First-principles data

We ran r2SCAN+SOC on neutral titanium on the tantalum site (next to 1 Ti and 7 W) in TiTa₆W₅ intermetallic in Immm, No. 71 (relative to the pure elements, supercell of 24 atoms) and found that its formation energy is 0.4 eV. When lithium at the vanadium position in spinel Mg₂VO₄ (12.5% Li-doped) is calculated with PBEsol+DMFT, the largest lasting moment of a d shell in the paramagnet is 0.974 μB and the largest instantaneous moment of a d shell is 1.558 μB. When neutral interstitial selenium in Hf4 S4 Se6 Ti1 in P3m1, No. 156 (relative to the pure elements, supercell of 45 atoms) is calculated with PET-OMat-S+D3(BJ) (machine-learned potential), the formation energy is 1.7 eV. When the (110) face of V₂AuS₄ (vanadium gold sulfide) in Imm2, No. 44 (slab thickness = 9.2 Å) is calculated with r2SCAN+SOC, the density of states within about 0.2 eV of the Fermi level is 0.356 states/eV per atom.